With B2GP-PLYP-D3(BJ)//ωB97X-D3(BJ), we obtain for the gas-phase dissociative ionization e⁻ + POCl2 → PCl2 + O⁺ + 2 e⁻ (remark: not checked against measurements) a thermochemical onset at 0 K of 18.43 eV.
With PBE0-D3(BJ)//ωB97X-D3(BJ), we obtain for the gas-phase dissociative ionization e⁻ + iPr → CMe2⁺ + H + 2 e⁻ (parent molecule: isopropyl radical) (remark: not checked against measurements) a thermochemical onset at 0 K of 11.81 eV.
With CCSD(T)//ωB97X-D3(BJ), we obtain for the gas-phase dissociative electron attachment e⁻ + CH2CN → CHCN⁻ + H (parent molecule: cyanomethyl radical) (remark: not checked against measurements) a thermochemical onset at 0 K of 2.46 eV.
Calculations on the gas-phase EI fragmentation pathway CFCl2Br + e⁻ → CFClBr + Cl⁺ + 2e⁻ with r2SCAN-D4//ωB97X-D3(BJ) yield a thermochemical onset at 0 K of 16.05 eV.
With B2GP-PLYP-D3(BJ)//ωB97X-D3(BJ), we obtain for the reaction Mo(C2H4)(CO)2(g) + e⁻ → Mo(C2H4)(CO)(g) + CO⁺(g) + 2e⁻ (remark: not checked against measurements; a ground state's spin is unsure) a thermochemical onset at 0 K of 16.60 eV.
Calculations on dissociative electron attachment to gas-phase NbF5(C2H4) producing NbF5⁻ and C2H4 with PBE0-D3(BJ)//ωB97X-D3(BJ) (remark: not checked against measurements) yield a thermochemical onset at 0 K of -1.48 eV.
Calculations on the ionizing electron–Mo(CO)4(PF3) collision in the gas phase that yields the Mo(CO)3(PF3) cation, a neutral CO fragment and 2 free electrons with ωB97M-V//ωB97X-D3(BJ) (remark: not checked against measurements; far from the other functionals) yield a thermochemical onset at 0 K of 9.36 eV.
With B2GP-PLYP-D3(BJ)//ωB97X-D3(BJ), we obtain for the gas-phase dissociative ionization e⁻ + Si(OMe)3(OiPr) → Si(OMe)3⁺ + OiPr + 2 e⁻ (remark: not checked against measurements) a thermochemical onset at 0 K of 11.40 eV.
With r2SCAN-D4//ωB97X-D3(BJ), we obtain for the gas-phase electron-impact dissociative ionization GeO + e⁻ → O⁺ + Ge + 2e⁻ (remark: not checked against measurements; an atom's spin-orbit lowering may be too small) a thermochemical onset at 0 K of 20.44 eV.
With r2SCAN-D4//ωB97X-D3(BJ), we obtain for dissociative electron attachment to gas-phase SnH2(PH3) producing SnH2⁻ and PH3 (remark: not checked against measurements) a thermochemical onset at 0 K of -0.61 eV.
With r2SCAN-D4//ωB97X-D3(BJ), we obtain for the gas-phase dissociative ionization e⁻ + SnMe(OMe)2 → SnMe(OMe) + OCH3⁺ (rearranged) + 2 e⁻ (remark: not checked against measurements) a thermochemical onset at 0 K of 9.26 eV.
With PBE0-D3(BJ)//ωB97X-D3(BJ), we obtain for the electron-induced ion-pair dissociation of gaseous SeH(SiH3) into SiH3⁺ and SeH⁻ (remark: not checked against measurements) a thermochemical onset at 0 K of 9.31 eV.
With ωB97M-V//ωB97X-D3(BJ), we obtain for the gas-phase dissociative ionization e⁻ + HfCp2(NH2)2 → HfCp2(NH2) + NH2⁺ + 2 e⁻ (remark: not checked against measurements) a thermochemical onset at 0 K of 14.86 eV.
Calculations on the formation of the ZrHCl2⁺/H⁻ ion pair in electron collisions with free ZrH2Cl2 molecules with r2SCAN-D4//ωB97X-D3(BJ) (remark: not checked against measurements) yield a thermochemical onset at 0 K of 9.83 eV.
With ωB97M-V//ωB97X-D3(BJ), we obtain for the gas-phase dissociative ionization e⁻ + ZnMe(GeH3) → Zn(GeH3)⁺ + CH3 + 2 e⁻ (remark: not checked against measurements) a thermochemical onset at 0 K of 9.83 eV.
With B2GP-PLYP-D3(BJ)//ωB97X-D3(BJ), we obtain for the gas-phase dissociative ionization e⁻ + CoMe(CO) → CoMe⁺ + CO + 2 e⁻ (remark: not checked against measurements) a thermochemical onset at 0 K of 9.42 eV.
With CCSD(T)//ωB97X-D3(BJ), we obtain for the gas-phase dissociative electron attachment e⁻ + iPrCpH → iPrCp + H⁻ (parent molecule: 1-isopropylcyclopentadiene) (remark: not checked against measurements) a thermochemical onset at 0 K of 2.74 eV.
With ωB97M-V//ωB97X-D3(BJ), we obtain for the gas-phase ion-pair formation e⁻ + GaBr3(PMe3) → GaBr2(PMe3)⁺ + Br⁻ + e⁻ (remark: not checked against measurements) a thermochemical onset at 0 K of 6.49 eV.
With CCSD(T)//ωB97X-D3(BJ), we obtain for the gas-phase dissociative electron attachment e⁻ + SiH3(nBu) → SiH2(nBu)⁻ + H (remark: not checked against measurements) a thermochemical onset at 0 K of 2.67 eV.
With PBE0-D3(BJ)//ωB97X-D3(BJ), we obtain for dissociative electron attachment to gas-phase IrH2 yielding H⁻ and IrH (remark: not checked against measurements) a thermochemical onset at 0 K of 2.40 eV.
With CCSD(T)//ωB97X-D3(BJ), we obtain for the gas-phase dissociative electron attachment e⁻ + TiF(NMe2) → Ti(NMe2) + F⁻ (remark: not checked against measurements; a ground state's spin is unsure) a thermochemical onset at 0 K of 3.33 eV.
Calculations on the gas-phase dissociative electron attachment e⁻ + Ru(allyl)I → RuI + allyl⁻ with r2SCAN-D4//ωB97X-D3(BJ) (remark: not checked against measurements) yield a thermochemical onset at 0 K of 2.87 eV.
Calculations on the gas-phase ion-pair formation e⁻ + LaCl2I → LaCl2⁺ + I⁻ + e⁻ with CCSD(T)//ωB97X-D3(BJ) (remark: not checked against measurements) yield a thermochemical onset at 0 K of 6.81 eV.
With B2GP-PLYP-D3(BJ)//ωB97X-D3(BJ), we obtain for the gas-phase ion-pair process e⁻ + Zr(NH2)4 → Zr(NH2)3⁺ + NH2⁻ + e⁻ (remark: not checked against measurements) a thermochemical onset at 0 K of 9.35 eV.